Relaxed structures from a DFT study of interstitial Pt in B4C (Cm)

They can include metastable forms and reference structures, such as a clean host or a free molecule. Learned potentials proposed many of the starting structures, and made any amorphous part.

A periodic cell (B96C24Pt, charge -2), relaxed in DD-RSH-CAM with forces of up to 0.11 eV/Å left:
121
Lattice="-4.8622 0 8.8409 -8.7521 -5.594 -0.0004 8.7521 -5.594 0.0004" pbc="T T T"
B 4.359 -8.391 0.018
B 0.825 -9.73 0.514
B 0.83 -7.049 0.515
B 5.241 -6.965 0.529
B -3.507 -4.221 0.528
B 0.767 -4.159 0.496
B 0.765 -1.431 0.494
B -3.441 -6.901 0.556
B 5.31 -4.286 0.557
B -1.967 -9.289 1.339
B -1.967 -7.491 1.338
B -6.496 -6.335 1.321
B 2.265 -4.851 1.325
B -2.017 -3.693 1.327
B -2.017 -1.901 1.323
B -0.596 -10.26 1.416
B 2.311 -6.578 1.357
B -0.595 -6.518 1.419
B -0.622 -4.704 1.422
B -6.441 -4.611 1.354
Pt 2.881 -2.792 1.386
B -0.625 -0.884 1.423
B 3.794 -7.487 1.454
B -4.958 -3.697 1.454
B -4.809 -6.724 1.671
B 3.945 -4.449 1.682
B 0.881 -9.741 2.276
B 0.883 -7.036 2.275
B -3.273 -6.891 2.349
B 5.34 -6.95 2.293
B -3.409 -4.235 2.291
B 0.872 -4.213 2.276
B 0.87 -1.375 2.273
B -3.27 -9.89 2.351
B -2.491 -8.391 2.789
B 1.736 -5.634 2.833
B -7.017 -5.55 2.831
B -2.56 -2.795 2.791
B -8.785 -5.567 2.922
B -0.031 -5.618 2.923
B -4.346 -2.796 2.911
B -4.249 -8.394 2.997
C 1.062 -8.389 3.1
B -4.666 -5.797 3.072
C -3.18 -5.548 3.149
B 4.084 -5.392 3.076
C 1.062 -2.795 3.092
C 5.57 -5.636 3.153
B -0.259 -8.39 3.619
B -0.278 -2.796 3.583
C -5.92 -5.603 3.986
C 2.831 -5.588 3.99
C -1.593 -8.392 4.12
C -1.613 -2.796 4.095
B -6.798 -8.39 4.417
C -5.039 -8.391 4.431
C -9.474 -5.585 4.426
C -0.72 -5.6 4.427
B -6.78 -2.799 4.397
C -5.063 -2.796 4.381
B -2.439 -5.566 4.47
B -2.44 -0.031 4.47
B -5.923 -6.93 4.9
B 2.855 -6.921 4.882
B -5.893 -4.269 4.881
B 2.831 -4.258 4.901
B -1.572 -9.757 4.971
B -1.569 -7.025 4.968
B -1.557 -4.154 4.975
B -1.554 -1.439 4.975
B -4.428 -3.699 5.749
B -4.428 -1.9 5.746
B -4.442 -9.297 5.777
B -7.38 -7.476 5.83
B -4.441 -7.489 5.774
B 1.386 -7.476 5.813
B -8.809 -6.491 5.779
B -0.054 -6.497 5.771
B -8.808 -4.694 5.768
B -0.055 -4.701 5.776
B -7.367 -3.713 5.813
B 1.373 -3.71 5.83
B -3.014 -10.285 5.871
B -3.013 -6.497 5.873
B -3.006 -4.675 5.877
B -3.006 -0.918 5.879
B -5.867 -4.228 6.649
B -1.496 -9.766 6.711
B -5.883 -6.964 6.673
B -1.494 -7.016 6.709
B 2.885 -6.962 6.651
B -1.491 -4.163 6.714
B 2.866 -4.224 6.672
B -1.49 -1.429 6.714
B -5.026 -8.391 7.204
B -9.371 -5.59 7.226
B -0.617 -5.595 7.224
B -5.014 -2.797 7.166
B -6.819 -8.393 7.311
B -11.177 -5.594 7.337
B -2.423 -5.594 7.338
B -6.796 -2.798 7.286
C -1.378 -8.39 7.54
C -5.748 -5.595 7.491
C 3 -5.593 7.491
C -1.37 -2.797 7.509
B -2.733 -8.39 7.992
B -7.078 -5.581 8.001
B 1.673 -5.603 8.005
B -2.656 -2.794 8.258
C -4.121 -2.795 8.449
C -4.084 -8.389 8.483
C -8.411 -5.552 8.492
C 0.34 -5.632 8.493
C -7.569 -8.39 8.834
C -11.95 -5.554 8.804
B -4.909 -5.614 8.824
C -3.192 -5.626 8.807
B 3.84 -5.574 8.823
C -7.518 -2.795 8.802
B -0.442 -2.801 8.771

A periodic cell (B96C24Pt, charge -4), relaxed in DD-RSH-CAM with forces of up to 0.19 eV/Å left:
121
Lattice="-4.8622 0 8.8409 -8.7521 -5.594 -0.0004 8.7521 -5.594 0.0004" pbc="T T T"
B 0.84 -9.786 0.525
B 0.894 -7.063 0.476
B -3.493 -6.925 0.503
B 5.218 -6.899 0.48
B -3.619 -4.19 0.505
B 0.838 -4.165 0.518
B 5.261 -4.238 0.479
B 0.846 -1.439 0.539
B -0.745 -4.682 0.973
B -2.104 -3.618 1.206
B -2.01 -9.308 1.331
B -1.999 -7.534 1.312
B 2.397 -6.496 1.28
B -6.413 -4.713 1.345
B 2.345 -4.693 1.315
B -2.034 -1.863 1.331
B -0.591 -10.292 1.441
B -4.959 -7.489 1.402
B 3.793 -7.44 1.391
B -0.54 -6.563 1.378
B -6.399 -6.517 1.366
B -5.024 -3.652 1.404
B 3.793 -3.699 1.392
B -0.595 -0.913 1.443
B 1.04 -7.132 2.201
B -3.465 -6.995 2.227
B -3.538 -4.159 2.222
B 5.299 -4.209 2.241
B 5.284 -6.931 2.254
B -7.825 -4.196 2.296
B 0.932 -4.216 2.337
B 0.898 -1.476 2.322
B -2.557 -8.406 2.776
B -6.918 -5.618 2.809
B 1.912 -5.633 2.759
B -2.607 -2.724 2.805
B -4.367 -8.393 2.875
B -8.735 -5.603 2.918
C -3.438 -5.603 2.942
Pt -1.335 -4.963 2.876
B -4.392 -2.766 2.889
C 1.068 -8.458 3.093
C 5.47 -5.565 3.087
B 0.324 -5.953 3.188
C 0.967 -2.857 3.162
B 4.149 -5.575 3.595
B -0.199 -7.993 3.826
B -4.525 -5.528 3.847
B -0.383 -3.256 3.787
C -1.657 -8.417 4.057
C -5.966 -5.579 4.114
C 2.819 -5.6 4.098
C -1.701 -2.65 4.117
B -2.421 -11.149 4.43
C -5.089 -8.392 4.379
C -9.444 -5.556 4.407
B -6.79 -2.804 4.396
C -5.085 -2.785 4.401
B 1.916 -2.802 4.421
C -0.118 -6.61 4.501
B -2.699 -5.571 4.473
B -1.57 -9.714 4.924
B -5.933 -6.954 4.941
B -1.673 -7.014 4.856
B 2.806 -4.222 4.943
B -1.548 -1.358 4.947
B 2.862 -6.966 4.959
B -5.952 -4.221 4.969
B -1.618 -4.049 4.967
B -4.437 -9.293 5.757
B -4.429 -7.512 5.762
B -8.782 -6.45 5.766
B -8.799 -4.647 5.76
B -4.444 -3.672 5.785
B -4.38 -1.897 5.78
B -2.994 -10.256 5.86
B -7.36 -7.45 5.851
B -3.002 -6.504 5.864
B -3.071 -4.632 5.851
B -0.097 -4.494 5.862
B -7.374 -3.657 5.86
B 1.368 -3.634 5.908
B -2.974 -0.865 5.872
B 1.468 -7.442 5.958
B 0.17 -6.293 5.993
B -1.475 -9.728 6.69
B -10.21 -6.952 6.699
B -5.863 -6.968 6.67
B -1.458 -6.952 6.67
B -5.863 -4.219 6.713
B 2.885 -4.231 6.688
B -1.53 -4.094 6.72
B -5.752 -1.375 6.706
B -4.99 -8.403 7.2
B -9.288 -5.546 7.222
B -4.948 -2.799 7.222
B -6.766 -8.37 7.326
B -11.144 -5.563 7.343
B -2.454 -5.549 7.311
B -0.706 -5.496 7.258
B -6.747 -2.791 7.346
C -5.704 -5.632 7.441
C -1.363 -8.339 7.49
B 1.416 -5.768 7.472
C 2.931 -5.609 7.492
C -1.36 -2.706 7.533
B -2.702 -8.372 7.95
B -2.689 -2.795 7.993
B -6.817 -5.344 8.37
C -4.03 -8.436 8.476
C 0.31 -5.563 8.473
C -8.324 -5.529 8.516
C -4.02 -2.797 8.512
B -4.811 -5.659 8.718
B -9.228 -8.369 8.823
C -7.506 -8.393 8.799
B -0.535 -8.338 8.816
C -11.916 -5.603 8.822
C -3.103 -5.594 8.797
B 3.783 -5.604 8.836
C -7.571 -2.704 8.782

A periodic cell (B96C24Pt, charge -3, net moment 1 μB), relaxed in DD-RSH-CAM:
121
Lattice="-4.8622 0 8.8409 -8.7521 -5.594 -0.0004 8.7521 -5.594 0.0004" pbc="T T T"
B 4.356 -8.39 0.019
B 0.828 -9.734 0.516
B 0.831 -7.05 0.52
B 5.241 -6.967 0.527
B -3.446 -6.898 0.548
B -3.509 -4.22 0.527
B 0.744 -4.147 0.502
B 0.755 -1.442 0.496
B 5.298 -4.298 0.552
B -1.975 -9.288 1.338
B -1.969 -7.495 1.346
B -6.485 -6.35 1.314
B 2.273 -4.84 1.308
B -2.019 -3.695 1.324
B -2.017 -1.899 1.321
B -0.6 -10.255 1.418
B 2.306 -6.579 1.361
B -0.6 -6.523 1.426
B -0.631 -4.715 1.423
B -6.444 -4.614 1.355
Pt 2.937 -2.796 1.43
B -0.627 -0.879 1.422
B 3.791 -7.487 1.454
B -4.961 -3.696 1.454
B -4.793 -6.696 1.664
B 3.952 -4.511 1.651
B 0.881 -9.742 2.272
B 0.882 -7.038 2.272
B 5.343 -6.95 2.294
B -3.407 -4.23 2.291
B 0.867 -4.211 2.268
B 0.872 -1.378 2.266
B -3.283 -9.898 2.355
B -3.268 -6.874 2.351
B -2.513 -8.392 2.789
B -7.008 -5.551 2.823
B 1.743 -5.634 2.824
B -2.557 -2.795 2.787
B -8.778 -5.572 2.921
B -0.025 -5.612 2.925
B -4.347 -2.795 2.908
B -4.281 -8.376 3.004
C 1.064 -8.39 3.097
B -4.648 -5.803 3.072
B 4.1 -5.382 3.072
C 1.065 -2.794 3.091
C 5.585 -5.644 3.155
C -3.167 -5.531 3.152
B -0.273 -8.391 3.577
B -0.273 -2.805 3.579
C -5.912 -5.606 3.983
C 2.838 -5.582 3.986
C -1.598 -8.393 4.112
C -1.609 -2.796 4.092
B -6.8 -8.389 4.421
C -5.038 -8.387 4.441
C -9.468 -5.584 4.425
C -0.716 -5.599 4.428
B -6.782 -2.798 4.394
C -5.062 -2.795 4.379
B -2.432 -5.56 4.471
B -2.433 -0.033 4.471
B -5.925 -6.93 4.904
B 2.857 -6.918 4.879
B -5.891 -4.269 4.878
B 2.831 -4.254 4.903
B -1.57 -9.754 4.966
B -1.568 -7.026 4.963
B -1.553 -4.151 4.979
B -1.55 -1.44 4.976
B -4.427 -1.899 5.746
B -4.443 -9.294 5.784
B -7.382 -7.476 5.833
B -4.443 -7.488 5.78
B 1.386 -7.474 5.808
B -8.81 -6.49 5.779
B -0.055 -6.496 5.769
B -8.808 -4.692 5.765
B -0.056 -4.699 5.779
B -7.366 -3.712 5.81
B -4.427 -3.697 5.75
B 1.372 -3.71 5.833
B -3.013 -10.283 5.869
B -3.013 -6.495 5.87
B -3.004 -4.673 5.878
B -3.005 -0.916 5.878
B 2.885 -6.961 6.649
B -5.867 -4.227 6.648
B -1.498 -9.764 6.707
B -5.886 -6.962 6.677
B -1.495 -7.015 6.705
B -1.494 -4.155 6.718
B 2.867 -4.222 6.676
B -1.494 -1.433 6.713
B -5.03 -8.389 7.21
B -9.374 -5.588 7.221
B -0.621 -5.596 7.221
B -5.014 -2.796 7.169
B -6.822 -8.391 7.318
B -11.178 -5.595 7.334
B -2.425 -5.594 7.338
B -6.797 -2.797 7.28
C -1.381 -8.389 7.54
C -5.75 -5.594 7.494
C 3.001 -5.593 7.492
C -1.385 -2.788 7.507
B -2.735 -8.389 7.997
B -7.08 -5.587 8.009
B 1.676 -5.602 8.012
B -2.65 -2.809 8.327
C -4.086 -8.39 8.486
C 0.34 -5.645 8.481
C -8.416 -5.544 8.484
C -4.135 -2.798 8.456
C -7.571 -8.393 8.835
C -11.946 -5.56 8.805
B -4.909 -5.607 8.828
C -3.193 -5.63 8.808
B 3.841 -5.581 8.825
C -7.519 -2.794 8.8
B -0.454 -2.793 8.768
